First-principles data

Q: What does the study of doping limits (r2SCAN, against HSE06's band edges) give for SrLaInO4 in Pmc2_1?
A: The p-type doping limit above the valence-band top is 1.53 eV and the n-type doping limit below the conduction-band bottom is 1.06 eV.

Q: What does the study of a defect (r2SCAN, against HSE06's band edges) give for interstitial H in Cd2GeSiP4 in I-4?
A: The defect's formation energy in mid-gap, under the growth that favours it is 1.56 eV.

Task: estimate the r2SCAN result for Lu2Mo4O15 (100) in P2_1/c.
Answer: adsorption energy of whole H2 in r2SCAN -0.12 eV

Q: What does r2SCAN give for NiRhSi2 in Pmc2_1?
A: The net moment is 0.00 μB/atom.

Task: estimate the r2SCAN+rVV10 result for Mg3VIn8Sn4As16 in Cm.
Answer: bulk modulus 58 GPa

Task: estimate the r2SCAN result for Hf3BN2 (01-12) in P-3m1.
Answer: adsorption energy of H by r2SCAN -0.66 eV, adsorption energy of Cl by r2SCAN -2.28 eV and adsorption energy of H less that of Cl by r2SCAN 1.62 eV

Task: estimate the HSE06, as a correction to r2SCAN+rVV10 result for CdAlSbSe (11-20) in R3m.
Answer: ionisation energy by HSE06 5.35 eV and electron affinity by HSE06 at the most stable face 4.00 eV

Task: estimate the r2SCAN+rVV10 result for BaY2F8 in C2/m.
Answer: bulk modulus 93 GPa